DFT results

compound & space group & method & formation energy [eV per atom] \\
\hline
NbS2Cl2 & C2/m & DFT-r2SCAN & -1.24 \\